| compound | case | functional | remark | result |
|---|---|---|---|---|
| an adlayer of atomic Pt on Si-terminated PtSi(011) (axes b < a < c) | 1.58 nm² cell | r2SCAN+rVV10//rev-vdW-DF2 | not checked against measurements; the surface itself rearranges; may be far too high, as forms that rebuild the surface were set aside | average formation energy per adsorbate at a coverage of 17.7 nm⁻², relative to bulk Pt -0.01 eV |
| Cl-covered TaSi₂(10-12) surface with Si termination (atomic Cl adlayer) | 1.53 nm² surface supercell | rev-vdW-DF2 | not checked against measurements; the surface itself rearranges; at best metastable in rev-vdW-DF2; may be far too high, as forms that rebuild the surface were set aside | mean formation energy per adsorbate at 12.4 per nm², against Cl₂(g) -1.59 eV |
| an adlayer of CH3O on Al-terminated θ-CuAl2(001) | 1.46 nm² cell | rev-vdW-DF2 | not checked against measurements; the surface itself rearranges | ΔE_f per adsorbate at θ = 5.5 nm⁻² (ref. CH₄(g), H₂O(g), H₂(g)) -0.39 eV; ΔE_f per adsorbate at θ = 8.2 nm⁻² (ref. CH₄(g), H₂O(g), H₂(g)) -0.38 eV |
| (CH₃)₃CN adlayer on the Al-terminated Al₃Ta (110) facet | 1.4 nm² surface supercell | RPBE//rev-vdW-DF2 | not checked against measurements | ΔE_f per adsorbate at θ = 0.7 nm⁻² (ref. CH₄(g), NH₃(g), H₂(g)) 3.34 eV; ΔE_f per adsorbate at θ = 1.4 nm⁻² (ref. CH₄(g), NH₃(g), H₂(g)) 3.34 eV; ΔE_f per adsorbate at θ = 2.2 nm⁻² (ref. CH₄(g), NH₃(g), H₂(g)) 3.56 eV; ΔE_f per adsorbate at θ = 2.9 nm⁻² (ref. CH₄(g), NH₃(g), H₂(g)) 3.75 eV; ΔE_f per adsorbate at θ = 3.6 nm⁻² (ref. CH₄(g), NH₃(g), H₂(g)) 4.14 eV; ΔE_f per adsorbate at θ = 4.3 nm⁻² (ref. CH₄(g), NH₃(g), H₂(g)) 4.55 eV |
| adlayer of MoCp on Si-terminated hexagonal MoSi2(10-11) | 1.78 nm² surface supercell | optB88-vdW//rev-vdW-DF2 | not checked against measurements; at best metastable in rev-vdW-DF2; lies above a mixture of thinner and denser layers in rev-vdW-DF2 | average formation energy per adsorbate at a coverage of 2.2 nm⁻², relative to bulk Mo and gas-phase CH₄ and H₂ 4.41 eV |
| adsorbed layer of Cl atoms on Al/Ir-terminated IrAl(110) | 1.02 nm² surface supercell | optB88-vdW//rev-vdW-DF2 | not checked against measurements; lies above a mixture of thinner and denser layers in rev-vdW-DF2 | mean formation energy per adsorbate at 10.8 per nm², against Cl₂(g) -1.50 eV |
| an adlayer of Cp on Si-terminated HfSi(210) (axes b < c < a) | 2.14 nm² cell | optB88-vdW//rev-vdW-DF2 | not checked against measurements | E_f per adsorbate at 3.3 nm⁻² (average, referenced to CH₄(g) and H₂(g)) 4.55 eV; E_f per adsorbate at 3.7 nm⁻² (average, referenced to CH₄(g) and H₂(g)) 4.61 eV |
| an adlayer of atomic Nb on Si-terminated NbSi2(10-12) | 1.53 nm² cell | rev-vdW-DF2 | not checked against measurements; the surface itself rearranges; at best metastable in rev-vdW-DF2; may be far too high, as forms that rebuild the surface were set aside | average formation energy per adsorbate at a coverage of 16.9 nm⁻², relative to bulk Nb 0.27 eV |
| an adlayer of (CH3)3CN on N-terminated ε-TaN(10-11) | 1.96 nm² cell | RPBE//rev-vdW-DF2 | not checked against measurements | ΔE_f per adsorbate at θ = 0.5 nm⁻² (ref. CH₄(g), NH₃(g), H₂(g)) 2.43 eV; ΔE_f per adsorbate at θ = 1.0 nm⁻² (ref. CH₄(g), NH₃(g), H₂(g)) 2.41 eV; ΔE_f per adsorbate at θ = 1.5 nm⁻² (ref. CH₄(g), NH₃(g), H₂(g)) 2.42 eV; ΔE_f per adsorbate at θ = 2.0 nm⁻² (ref. CH₄(g), NH₃(g), H₂(g)) 2.46 eV; ΔE_f per adsorbate at θ = 2.6 nm⁻² (ref. CH₄(g), NH₃(g), H₂(g)) 2.63 eV; ΔE_f per adsorbate at θ = 3.1 nm⁻² (ref. CH₄(g), NH₃(g), H₂(g)) 2.76 eV |
| layer of adsorbed SiH on the Si-terminated IrSi(011) slab (axes labelled so that b < a < c) | 1.57 nm² surface supercell | optB88-vdW//rev-vdW-DF2 | not checked against measurements | E_f per adsorbate at 0.6 nm⁻² (average, referenced to SiH₄(g) and H₂(g)) -0.82 eV; E_f per adsorbate at 2.5 nm⁻² (average, referenced to SiH₄(g) and H₂(g)) -1.12 eV; E_f per adsorbate at 5.7 nm⁻² (average, referenced to SiH₄(g) and H₂(g)) -0.96 eV; E_f per adsorbate at 6.4 nm⁻² (average, referenced to SiH₄(g) and H₂(g)) -0.88 eV; E_f per adsorbate at 7.6 nm⁻² (average, referenced to SiH₄(g) and H₂(g)) -0.75 eV; E_f per adsorbate at 12.7 nm⁻² (average, referenced to SiH₄(g) and H₂(g)) -0.35 eV |
| an adlayer of EtCp on Rh(111) | 1.01 nm² cell | rev-vdW-DF2 | not checked against measurements; a forced packing, past saturation | E_f per adsorbate at 4.0 nm⁻² (average, referenced to CH₄(g) and H₂(g)) 5.87 eV |
| an adlayer of atomic Al on Ni(111) | 0.85 nm² cell | RPBE//rev-vdW-DF2 | not checked against measurements; lies above a mixture of thinner and denser layers in rev-vdW-DF2 | average formation energy per adsorbate at a coverage of 4.7 nm⁻², relative to bulk Al -0.53 eV; average formation energy per adsorbate at a coverage of 7.1 nm⁻², relative to bulk Al -0.62 eV |
| SiH(ads) layer on ScSi(010) (Sc/Si-term., c < a < b) | 1.16 nm² surface supercell | optB88-vdW//rev-vdW-DF2 | not checked against measurements; lies above a mixture of thinner and denser layers in rev-vdW-DF2 | E_f per adsorbate at 5.2 nm⁻² (average, referenced to SiH₄(g) and H₂(g)) -0.38 eV |
| adsorbed layer of F atoms on N/Ti-terminated TiN(100) | 1.07 nm² surface supercell | RPBE//rev-vdW-DF2 | not checked against measurements; the surface itself rearranges; at best metastable in rev-vdW-DF2; may be far too high, as forms that rebuild the surface were set aside | mean formation energy per adsorbate at 16.8 per nm², against F₂(g) -3.01 eV |
| adlayer of atomic Ni on Ni-terminated δ-Ni2Si(100) (axes b < a < c) | 1.05 nm² surface supercell | RPBE//rev-vdW-DF2 | not checked against measurements; lies above a mixture of thinner and denser layers in rev-vdW-DF2; the program warned about an electronic state | average formation energy per adsorbate at a coverage of 15.3 nm⁻², relative to bulk Ni 0.22 eV |
| an adlayer of CH on Mo/N-terminated β-Mo2N(001) | 1.08 nm² cell | optB88-vdW//rev-vdW-DF2 | not checked against measurements; the surface itself rearranges; lies above a mixture of thinner and denser layers in rev-vdW-DF2 | E_f per adsorbate at 9.3 nm⁻² (average, referenced to CH₄(g) and H₂(g)) 1.36 eV |
| SiH/Mo(111) | 1.2 nm² surface supercell | optB88-vdW//rev-vdW-DF2 | lies above a mixture of thinner and denser layers in rev-vdW-DF2 | E_f per adsorbate at 3.3 nm⁻² (average, referenced to SiH₄(g) and H₂(g)) -2.00 eV |
| F-covered CoSi₂(111) surface with Si termination (atomic F adlayer) | 1.12 nm² surface supercell | rev-vdW-DF2 | not checked against measurements; the surface itself rearranges; may be far too high, as forms that rebuild the surface were set aside | mean formation energy per adsorbate at 16.1 per nm², against F₂(g) -3.70 eV; mean formation energy per adsorbate at 17.0 per nm², against F₂(g) -3.66 eV |
| layer of adsorbed Cl atoms on Si-terminated ZrSi₂(021) (c < a < b setting) | 0.92 nm² surface supercell | rev-vdW-DF2 | not checked against measurements; the surface itself rearranges; lies above a mixture of thinner and denser layers in rev-vdW-DF2 | mean formation energy per adsorbate at 7.6 per nm², against Cl₂(g) -2.10 eV |
| an adlayer of CHC on Si/Ti-terminated C54-TiSi2(131) (axes a < b < c) | 1.11 nm² cell | rev-vdW-DF2 | not checked against measurements | E_f per adsorbate at 0.9 nm⁻² (average, referenced to CH₄(g) and H₂(g)) 2.43 eV; E_f per adsorbate at 1.8 nm⁻² (average, referenced to CH₄(g) and H₂(g)) 2.43 eV; E_f per adsorbate at 2.7 nm⁻² (average, referenced to CH₄(g) and H₂(g)) 2.50 eV; E_f per adsorbate at 4.5 nm⁻² (average, referenced to CH₄(g) and H₂(g)) 2.70 eV; E_f per adsorbate at 5.4 nm⁻² (average, referenced to CH₄(g) and H₂(g)) 2.80 eV |
| CHC/Ir(111) | 1.03 nm² surface supercell | optB88-vdW//rev-vdW-DF2 | the surface itself rearranges | E_f per adsorbate at 4.8 nm⁻² (average, referenced to CH₄(g) and H₂(g)) 2.82 eV; E_f per adsorbate at 5.8 nm⁻² (average, referenced to CH₄(g) and H₂(g)) 2.92 eV; E_f per adsorbate at 6.8 nm⁻² (average, referenced to CH₄(g) and H₂(g)) 3.09 eV; E_f per adsorbate at 8.7 nm⁻² (average, referenced to CH₄(g) and H₂(g)) 3.37 eV |
| Si* on Si-terminated Mo₃Si(110) | 1.35 nm² surface supercell | r2SCAN+rVV10//rev-vdW-DF2 | not checked against measurements | E_f per adsorbate at 17.7 nm⁻² (average, referenced to SiH₄(g) and H₂(g)) -0.10 eV |
| NH/Ru(0001) | 1.02 nm² surface supercell | RPBE//rev-vdW-DF2 | - | E_f per adsorbate at 1.0 nm⁻² (average, referenced to NH₃(g) and H₂(g)) -0.26 eV; E_f per adsorbate at 3.9 nm⁻² (average, referenced to NH₃(g) and H₂(g)) -0.18 eV; E_f per adsorbate at 5.9 nm⁻² (average, referenced to NH₃(g) and H₂(g)) -0.04 eV; E_f per adsorbate at 7.9 nm⁻² (average, referenced to NH₃(g) and H₂(g)) -0.01 eV; E_f per adsorbate at 9.8 nm⁻² (average, referenced to NH₃(g) and H₂(g)) 0.11 eV; E_f per adsorbate at 11.8 nm⁻² (average, referenced to NH₃(g) and H₂(g)) 0.28 eV |
| atomic Cl adlayer on Cu(111) | 0.9 nm² surface supercell | optB88-vdW//rev-vdW-DF2 | - | mean formation energy per adsorbate at 1.1 per nm², against Cl₂(g) -1.98 eV; mean formation energy per adsorbate at 3.3 per nm², against Cl₂(g) -1.99 eV; mean formation energy per adsorbate at 4.4 per nm², against Cl₂(g) -2.00 eV; mean formation energy per adsorbate at 5.5 per nm², against Cl₂(g) -1.99 eV; mean formation energy per adsorbate at 6.7 per nm², against Cl₂(g) -1.96 eV; mean formation energy per adsorbate at 7.8 per nm², against Cl₂(g) -1.90 eV |
| adsorbed layer of F atoms on Si/Ti-terminated Ti₅Si₃(0001) | 1.44 nm² surface supercell | optB88-vdW//rev-vdW-DF2 | not checked against measurements; the program warned about an electronic state | mean formation energy per adsorbate at 0.7 per nm², against F₂(g) -5.35 eV; mean formation energy per adsorbate at 2.1 per nm², against F₂(g) -5.34 eV |
| F-covered NiSi₂(111) surface with Si termination (atomic F adlayer) | 1.15 nm² surface supercell | rev-vdW-DF2 | not checked against measurements | mean formation energy per adsorbate at 0.9 per nm², against F₂(g) -4.23 eV; mean formation energy per adsorbate at 2.6 per nm², against F₂(g) -4.22 eV; mean formation energy per adsorbate at 5.2 per nm², against F₂(g) -4.09 eV; mean formation energy per adsorbate at 7.8 per nm², against F₂(g) -4.01 eV |
| an adlayer of SiF on W(110) | 1.14 nm² cell | optB88-vdW//rev-vdW-DF2 | - | ΔE_f per adsorbate at θ = 0.9 nm⁻² (ref. HF(g), SiH₄(g), H₂(g)) -2.72 eV; ΔE_f per adsorbate at θ = 2.6 nm⁻² (ref. HF(g), SiH₄(g), H₂(g)) -2.77 eV; ΔE_f per adsorbate at θ = 5.3 nm⁻² (ref. HF(g), SiH₄(g), H₂(g)) -2.71 eV; ΔE_f per adsorbate at θ = 7.9 nm⁻² (ref. HF(g), SiH₄(g), H₂(g)) -2.62 eV; ΔE_f per adsorbate at θ = 8.8 nm⁻² (ref. HF(g), SiH₄(g), H₂(g)) -2.56 eV; ΔE_f per adsorbate at θ = 10.5 nm⁻² (ref. HF(g), SiH₄(g), H₂(g)) -2.46 eV |
| layer of Sc adatoms on the (111) surface of Al₃Sc with mixed Al-Sc termination | 1.16 nm² surface supercell | optB88-vdW//rev-vdW-DF2 | not checked against measurements; lies above a mixture of thinner and denser layers in rev-vdW-DF2 | average formation energy per adsorbate at a coverage of 6.9 nm⁻², relative to bulk Sc 0.14 eV |
| adlayer of EtCp on Co/Si-terminated CoSi(100) | 1.56 nm² surface supercell | optB88-vdW//rev-vdW-DF2 | not checked against measurements; at best metastable in rev-vdW-DF2 | E_f per adsorbate at 5.1 nm⁻² (average, referenced to CH₄(g) and H₂(g)) 6.81 eV |
| C₂H₅ adlayer on the Al-terminated RuAl (100) facet | 1.07 nm² surface supercell | r2SCAN+rVV10//rev-vdW-DF2 | not checked against measurements; a forced packing, past saturation | E_f per adsorbate at 10.2 nm⁻² (average, referenced to CH₄(g) and H₂(g)) 2.07 eV; E_f per adsorbate at 11.2 nm⁻² (average, referenced to CH₄(g) and H₂(g)) 2.44 eV |
| atomic Hf on the Hf/N-terminated HfN(100) surface | 1.03 nm² surface supercell | optB88-vdW//rev-vdW-DF2 | not checked against measurements; lies above a mixture of thinner and denser layers in rev-vdW-DF2; the program warned about an electronic state | average formation energy per adsorbate at a coverage of 10.7 nm⁻², relative to bulk Hf 0.14 eV |
| an adlayer of atomic N on Si-terminated MnP-type RhSi(011) (axes b < a < c) | 1.58 nm² cell | optB88-vdW//rev-vdW-DF2 | not checked against measurements; the surface itself rearranges; at best metastable in rev-vdW-DF2; may be far too high, as forms that rebuild the surface were set aside | mean formation energy per adsorbate at 12.6 per nm², against N₂(g) 0.57 eV |